Relaxed structures from a DFT study of N on P's site at the P core of the 30° Shockley partial in InP (F-43m)

They can include metastable forms and reference structures, such as a clean host or a free molecule. Learned potentials proposed many of the starting structures, and made any amorphous part.

The defect in the dipole's cell (In288NP287), relaxed in r2SCAN:
576
Lattice="22.3452 -20.4671 0.9988 21.172 20.4671 -0.9253 0 0 16.707" pbc="T T T"
P 13.005 9.791 -0.41
In 27.545 7.223 -0.255
P 27.511 9.781 -0.253
In 15.434 10.631 -0.278
In 29.906 10.653 -0.336
P 17.883 6.387 -0.229
P 25.138 6.375 -0.196
In 20.305 7.226 -0.193
P 20.283 9.783 -0.207
In 22.697 10.634 -0.2
P 15.468 13.193 -0.249
P 22.707 13.193 -0.159
In 17.892 14.043 -0.171
In 25.113 14.055 -0.192
In 25.212 3.818 -0.137
P 17.969 16.6 -0.075
P 25.151 16.615 -0.105
In 20.392 17.47 -0.052
In 15.855 0.447 0.034
In 22.939 0.41 0.019
P 13.52 -0.474 0.141
In 27.999 -2.981 0.231
In 13.549 -3.028 0.303
P 32.978 -3.743 0.368
In 11.172 -6.538 0.504
In 32.951 -6.324 0.483
P 11.217 -4.016 0.53
P 8.736 -7.269 0.629
In 6.361 -2.938 0.775
In 35.419 -2.928 0.85
P 6.436 -0.363 0.966
In 4.077 0.48 1.011
P 42.968 -0.439 1.104
In 40.573 0.424 1.17
P 35.623 -0.394 1.282
P 4.479 3.004 1.286
In 6.986 3.759 1.521
In 35.929 3.888 1.52
P 6.947 6.331 1.466
P 35.969 6.44 1.561
In 9.359 7.211 1.615
P 9.944 -0.563 1.671
P 11.795 2.909 1.735
P 33.523 3.13 1.689
In 31.143 7.292 1.704
P 31.127 9.84 1.735
In 11.796 10.667 1.663
P 14.221 6.375 1.756
P 28.759 6.39 1.828
In 16.651 7.22 1.849
P 16.645 9.778 1.822
In 26.309 10.633 1.843
P 19.168 2.973 1.948
In 14.228 3.821 1.859
In 28.823 3.828 1.887
P 21.517 6.375 1.901
In 23.93 7.224 1.893
P 23.901 9.782 1.885
In 19.067 10.628 1.88
P 19.091 13.187 1.921
P 26.306 13.191 1.881
In 21.506 14.044 1.938
P 31.265 -0.453 1.977
P 26.423 2.969 1.955
In 21.585 3.819 1.964
P 21.569 16.601 2.033
In 23.978 17.472 2.006
P 24.175 -0.445 2.105
In 12.247 0.406 2.148
In 19.343 0.424 2.131
In 26.575 0.414 2.068
In 21.944 -16.62 2.249
P 16.943 -0.429 2.182
P 19.537 -17.482 2.299
P 22.01 -14.062 2.337
In 24.426 -13.212 2.345
In 21.998 -6.395 2.338
P 21.93 -3.84 2.261
In 17.104 -2.982 2.3
In 24.345 -2.997 2.267
In 33.51 0.662 2.333
In 17.201 -13.193 2.399
P 24.447 -10.654 2.371
P 17.203 -10.638 2.43
In 19.612 -9.795 2.377
In 26.871 -9.817 2.413
P 26.86 -7.257 2.382
P 19.585 -7.239 2.36
P 14.71 -3.846 2.415
P 29.234 -3.841 2.354
In 31.654 -2.951 2.392
In 14.754 -6.403 2.453
In 29.281 -6.398 2.456
In 9.947 -3.044 2.506
P 31.727 -10.685 2.557
In 12.372 -9.812 2.572
P 12.355 -7.26 2.619
P 34.164 -7.224 2.6
In 7.533 -6.427 2.726
In 36.598 -6.402 2.828
P 7.566 -3.874 2.785
P 36.661 -3.842 2.921
In 7.861 0.731 2.871
In 39.108 -3.009 3.02
P 2.977 -0.439 3.106
P 39.375 -0.46 3.24
In 0.589 0.435 3.167
N 8.085 2.932 3.344
In 36.983 0.374 3.353
P 37.103 2.96 3.574
In 10.243 3.618 3.648
P 10.519 6.225 3.709
In 34.773 7.272 3.668
In 32.379 3.989 3.806
P 32.342 6.519 3.797
In 12.95 7.155 3.825
P 12.983 9.743 3.768
In 29.922 10.665 3.837
P 17.876 6.369 3.946
In 27.552 7.239 3.918
P 27.521 9.797 3.921
In 15.41 10.613 3.9
P 15.448 13.182 3.928
P 15.499 2.962 3.955
P 30.034 2.97 3.963
In 17.931 3.813 4.019
In 25.212 3.822 4.035
P 25.146 6.38 3.977
In 20.298 7.22 3.983
P 20.284 9.779 3.968
In 22.699 10.638 3.976
P 22.722 13.201 4.015
In 17.874 14.032 4.01
In 25.132 14.072 3.983
In 30.122 0.389 4.104
P 22.808 2.968 4.059
P 17.944 16.592 4.115
P 25.217 16.64 4.061
In 20.365 17.461 4.129
P 27.731 -0.453 4.195
P 20.58 -0.44 4.204
In 15.654 0.419 4.234
In 22.974 0.416 4.185
P 23.136 -17.474 4.337
In 25.554 -16.614 4.333
In 20.721 -2.992 4.346
In 18.323 -16.629 4.398
P 25.635 -14.056 4.433
In 20.798 -13.211 4.431
P 23.21 -7.245 4.435
P 25.566 -3.852 4.376
P 18.319 -3.842 4.382
In 27.985 -2.996 4.417
P 13.218 -0.436 4.376
P 18.39 -14.065 4.476
In 28.063 -13.211 4.51
P 20.814 -10.65 4.465
P 28.094 -10.652 4.516
In 16.002 -9.799 4.53
In 23.229 -9.803 4.456
P 15.976 -7.247 4.524
In 18.379 -6.396 4.452
In 25.631 -6.409 4.46
P 32.992 -3.73 4.541
In 13.477 -2.984 4.482
P 13.6 -10.651 4.627
In 30.521 -9.798 4.626
P 30.535 -7.225 4.565
In 11.112 -6.346 4.679
In 32.954 -6.314 4.657
P 11.055 -3.753 4.701
P 8.731 -7.247 4.805
In 6.461 -2.939 4.891
In 35.459 -2.97 5.02
P 6.779 -0.354 4.988
In 4.301 0.437 5.129
In 33.596 0.656 5.132
In 7.018 3.702 5.202
P 42.886 -0.445 5.295
In 40.497 0.428 5.375
P 4.521 2.982 5.356
P 35.842 -0.471 5.486
P 6.952 6.291 5.538
In 35.955 3.897 5.681
P 35.977 6.447 5.745
P 11.735 2.86 5.834
In 9.35 7.191 5.764
In 11.792 10.664 5.833
P 33.566 3.108 5.864
P 14.202 6.336 5.933
In 31.136 7.301 5.903
P 31.124 9.846 5.917
In 14.192 3.768 5.99
In 28.811 3.832 6.03
P 28.753 6.394 6.001
In 16.634 7.201 6.018
P 16.638 9.764 5.993
In 26.306 10.626 6.018
P 19.176 2.972 6.117
P 26.414 2.969 6.129
In 21.591 3.817 6.138
P 21.519 6.373 6.075
In 23.932 7.22 6.065
P 23.899 9.777 6.06
In 19.062 10.619 6.052
P 19.093 13.18 6.091
P 26.297 13.183 6.062
In 21.508 14.043 6.107
P 31.47 -0.381 6.18
P 21.582 16.603 6.194
In 23.993 17.482 6.156
P 16.964 -0.439 6.28
P 24.147 -0.45 6.298
In 19.359 0.422 6.265
In 26.537 0.414 6.269
In 21.932 -16.616 6.432
P 21.926 -3.842 6.45
P 19.521 -17.48 6.478
P 22.003 -14.058 6.514
In 24.417 -13.201 6.513
P 24.448 -10.644 6.547
P 19.582 -7.238 6.546
In 21.995 -6.397 6.522
P 14.709 -3.858 6.541
P 29.261 -3.817 6.528
In 17.101 -2.99 6.457
In 24.34 -3 6.45
In 17.208 -13.189 6.578
P 17.203 -10.634 6.616
In 19.612 -9.794 6.56
In 26.873 -9.805 6.597
P 26.87 -7.244 6.561
In 14.757 -6.412 6.611
In 29.293 -6.381 6.633
In 31.684 -2.906 6.568
In 12.079 0.413 6.566
P 31.727 -10.7 6.727
In 12.372 -9.82 6.708
P 12.356 -7.27 6.706
P 34.16 -7.227 6.773
In 7.52 -6.428 6.906
In 9.929 -3.098 6.935
In 36.594 -6.407 7.015
P 7.521 -3.875 6.993
P 36.648 -3.848 7.127
In 39.087 -2.995 7.208
P 3.022 -0.422 7.187
In 0.623 0.437 7.275
In 7.685 0.458 7.257
P 39.315 -0.443 7.464
P 8.093 2.979 7.485
In 36.922 0.454 7.607
P 9.927 -0.631 7.764
P 37.105 3.01 7.765
In 34.76 7.285 7.846
In 10.559 3.728 7.905
P 10.569 6.311 7.887
P 13.004 9.785 7.942
In 32.365 3.907 7.956
P 32.35 6.463 7.965
In 12.985 7.211 8.001
In 29.902 10.653 8.015
P 15.515 2.971 8.109
P 29.998 3.004 8.129
P 17.88 6.382 8.117
In 27.544 7.221 8.098
P 20.279 9.778 8.144
P 27.509 9.779 8.099
In 15.432 10.628 8.075
P 15.468 13.19 8.103
In 30.178 0.455 8.21
P 22.803 2.964 8.239
In 17.937 3.83 8.18
In 25.211 3.817 8.216
P 25.137 6.373 8.156
In 20.302 7.221 8.156
In 22.693 10.627 8.151
P 22.698 13.185 8.193
In 17.892 14.041 8.181
In 25.103 14.04 8.16
P 25.133 16.596 8.243
P 27.784 -0.436 8.341
P 17.971 16.6 8.277
In 20.395 17.471 8.298
P 20.531 -0.435 8.391
In 15.847 0.443 8.382
In 22.937 0.409 8.374
P 23.183 -17.474 8.485
In 25.621 -16.619 8.463
In 20.702 -2.987 8.525
P 13.511 -0.479 8.488
In 18.337 -16.619 8.585
P 25.644 -14.065 8.586
In 28.084 -13.273 8.63
In 20.804 -13.207 8.612
P 20.821 -10.648 8.643
In 23.235 -9.801 8.636
P 23.218 -7.244 8.613
In 18.363 -6.391 8.633
In 25.638 -6.401 8.638
P 18.294 -3.834 8.563
P 25.579 -3.844 8.552
In 27.999 -2.981 8.586
P 18.396 -14.058 8.657
P 28.104 -10.695 8.674
In 15.984 -9.794 8.71
P 15.954 -7.237 8.707
P 30.531 -7.237 8.739
P 32.978 -3.744 8.72
In 13.545 -3.033 8.652
P 13.572 -10.623 8.807
In 30.519 -9.812 8.796
In 11.173 -6.566 8.848
In 32.95 -6.325 8.833
P 11.224 -4.051 8.866
P 8.729 -7.269 8.976
In 6.35 -2.998 9.102
In 35.419 -2.928 9.203
P 6.4 -0.436 9.249
In 4.065 0.471 9.352
P 42.975 -0.437 9.454
In 40.578 0.424 9.521
P 35.624 -0.395 9.636
P 4.424 3.003 9.589
In 6.874 3.831 9.607
P 6.932 6.383 9.762
In 35.932 3.889 9.877
P 35.97 6.442 9.917
P 9.977 -0.639 10.005
P 11.885 2.919 10.048
P 33.525 3.13 10.045
In 9.368 7.203 9.954
In 11.797 10.674 10.012
P 14.239 6.382 10.106
In 31.14 7.295 10.059
P 31.123 9.844 10.089
In 14.293 3.824 10.181
In 28.821 3.828 10.242
P 28.757 6.39 10.182
In 16.663 7.227 10.199
In 23.929 7.221 10.245
P 16.652 9.785 10.175
P 23.899 9.779 10.237
In 19.073 10.632 10.232
In 26.307 10.629 10.195
P 26.303 13.186 10.234
P 31.266 -0.453 10.33
P 19.165 2.975 10.292
P 26.421 2.969 10.31
In 21.582 3.818 10.314
P 21.516 6.374 10.252
P 19.093 13.191 10.274
In 21.507 14.046 10.291
In 26.574 0.414 10.422
P 21.571 16.604 10.385
In 23.982 17.471 10.359
P 16.937 -0.426 10.534
P 24.173 -0.446 10.461
In 12.246 0.413 10.498
In 19.339 0.426 10.482
P 19.553 -17.482 10.648
In 21.966 -16.623 10.592
P 21.929 -3.84 10.618
In 24.344 -2.999 10.624
P 22.018 -14.065 10.686
In 24.435 -13.22 10.688
P 24.453 -10.661 10.721
In 19.612 -9.796 10.734
P 26.864 -7.268 10.732
P 19.585 -7.239 10.716
In 21.998 -6.396 10.695
P 29.235 -3.843 10.707
In 17.099 -2.979 10.654
In 31.654 -2.952 10.744
In 33.511 0.662 10.686
In 17.203 -13.193 10.756
P 17.203 -10.638 10.786
In 26.88 -9.832 10.758
In 14.748 -6.401 10.807
In 29.282 -6.401 10.808
P 14.704 -3.844 10.768
P 31.731 -10.689 10.907
In 12.37 -9.813 10.928
In 9.964 -3.1 10.851
P 12.351 -7.262 10.977
P 34.166 -7.218 10.95
In 7.53 -6.429 11.079
P 7.559 -3.878 11.142
In 36.601 -6.398 11.179
In 7.833 0.435 11.179
P 36.665 -3.838 11.273
In 39.112 -3.006 11.372
P 2.983 -0.436 11.461
In 0.594 0.436 11.519
P 39.38 -0.456 11.593
In 36.987 0.376 11.705
P 8.13 2.94 11.724
P 37.113 2.961 11.926
In 34.772 7.275 12.023
In 10.589 3.729 12.075
P 10.586 6.312 12.069
P 32.341 6.521 12.15
P 13.007 9.789 12.121
In 32.378 3.99 12.159
In 13.001 7.216 12.177
In 29.92 10.67 12.192
P 15.518 2.972 12.312
P 30.033 2.969 12.317
P 17.883 6.374 12.3
P 25.144 6.38 12.332
In 20.303 7.222 12.337
In 27.55 7.24 12.272
P 20.285 9.78 12.322
P 27.52 9.798 12.276
In 15.432 10.64 12.253
In 22.699 10.634 12.33
P 15.458 13.202 12.281
In 25.124 14.056 12.337
P 22.801 2.97 12.414
In 17.945 3.817 12.373
In 25.207 3.822 12.389
P 22.716 13.195 12.369
In 17.884 14.044 12.365
P 25.195 16.619 12.42
P 27.731 -0.455 12.548
In 22.971 0.417 12.538
In 30.122 0.388 12.458
P 17.951 16.602 12.468
In 20.372 17.467 12.484
P 20.576 -0.437 12.557
In 15.657 0.428 12.588
P 23.149 -17.474 12.689
In 18.337 -16.631 12.75
In 25.57 -16.613 12.692
P 25.568 -3.861 12.729
P 18.315 -3.838 12.736
In 20.719 -2.989 12.699
P 13.218 -0.43 12.728
P 18.397 -14.066 12.829
P 25.639 -14.059 12.786
In 20.808 -13.216 12.784
In 28.065 -13.223 12.85
P 20.82 -10.655 12.818
In 23.237 -9.81 12.81
P 23.213 -7.252 12.789
In 18.377 -6.394 12.806
In 25.637 -6.42 12.814
In 13.473 -2.98 12.837
In 27.985 -2.998 12.77
P 28.101 -10.66 12.868
In 16 -9.797 12.885
P 15.973 -7.244 12.878
P 30.537 -7.226 12.917
P 32.993 -3.729 12.894
P 13.598 -10.647 12.985
In 30.525 -9.799 12.976
In 11.11 -6.346 13.04
In 32.956 -6.312 13.009
P 11.053 -3.752 13.068
P 8.727 -7.241 13.164
In 6.438 -2.989 13.275
In 35.461 -2.968 13.373
P 6.747 -0.429 13.375
In 4.3 0.428 13.498
In 33.596 0.656 13.485
P 42.895 -0.44 13.652
In 40.503 0.429 13.729
P 35.844 -0.469 13.837
P 4.459 2.982 13.771
In 6.895 3.812 13.85
P 6.945 6.371 13.94
In 35.958 3.897 14.03
P 35.979 6.447 14.096
In 9.374 7.207 14.132
P 33.568 3.108 14.215
In 11.797 10.677 14.188
P 11.837 2.892 14.256
P 14.226 6.363 14.29
In 31.136 7.303 14.256
P 16.649 9.779 14.348
P 31.124 9.849 14.271
In 14.267 3.799 14.377
In 28.81 3.833 14.383
P 21.52 6.375 14.431
P 28.752 6.395 14.354
In 16.653 7.219 14.374
In 23.932 7.222 14.421
P 23.901 9.78 14.415
In 19.071 10.628 14.408
In 26.308 10.629 14.374
P 19.098 13.187 14.446
P 26.3 13.186 14.418
P 31.471 -0.382 14.533
P 19.17 2.977 14.483
P 26.412 2.969 14.481
In 21.587 3.82 14.497
In 21.512 14.047 14.463
In 23.992 17.483 14.52
P 24.147 -0.451 14.65
P 16.964 -0.433 14.635
In 19.359 0.427 14.62
In 26.536 0.414 14.622
P 21.582 16.606 14.551
P 19.533 -17.479 14.834
In 21.949 -16.62 14.792
P 21.926 -3.842 14.801
In 17.1 -2.985 14.812
In 24.34 -3.002 14.801
P 22.012 -14.062 14.87
In 17.211 -13.19 14.929
In 24.428 -13.21 14.877
P 24.455 -10.652 14.904
In 19.615 -9.795 14.91
P 26.874 -7.257 14.917
P 19.583 -7.239 14.897
In 21.996 -6.398 14.872
P 14.707 -3.852 14.896
P 29.262 -3.82 14.881
In 31.684 -2.907 14.921
In 12.097 0.416 14.923
P 17.205 -10.635 14.967
In 26.883 -9.823 14.958
In 14.756 -6.407 14.966
In 29.294 -6.383 14.986
P 31.733 -10.686 15.083
In 12.37 -9.811 15.066
P 12.353 -7.259 15.07
P 34.163 -7.216 15.127
In 7.523 -6.423 15.275
In 9.924 -3.07 15.301
In 36.597 -6.4 15.37
P 7.523 -3.87 15.38
P 36.65 -3.843 15.481
In 39.089 -2.992 15.562
P 3.024 -0.422 15.558
In 0.625 0.437 15.641
In 7.672 0.461 15.618
P 39.316 -0.44 15.816
In 36.923 0.454 15.96
P 8.089 2.973 16.012
P 9.929 -0.589 16.13
P 37.104 3.01 16.116
In 34.76 7.285 16.196
In 10.56 3.741 16.272
In 32.365 3.907 16.306
P 10.572 6.323 16.255
P 32.351 6.462 16.316
In 12.988 7.22 16.353
P 15.511 2.979 16.51
P 29.998 3.003 16.481
In 30.178 0.454 16.562
P 22.804 2.965 16.594
In 17.936 3.835 16.554
P 20.533 -0.434 16.744
P 27.784 -0.436 16.694
P 23.175 -17.475 16.869
In 18.336 -16.619 16.936
In 25.611 -16.623 16.882
P 18.296 -3.834 16.914
P 25.58 -3.844 16.903
In 20.703 -2.987 16.876
P 18.397 -14.058 17.008
P 25.644 -14.067 16.963
In 28.083 -13.275 17.048
In 20.804 -13.207 16.964
P 20.822 -10.648 16.994
In 23.235 -9.801 16.988
P 23.219 -7.244 16.964
In 18.365 -6.391 16.983
In 25.639 -6.402 16.988
P 28.104 -10.698 17.056
In 15.986 -9.794 17.061
P 15.956 -7.237 17.058
P 30.531 -7.234 17.095
P 13.573 -10.624 17.159
In 30.518 -9.808 17.153
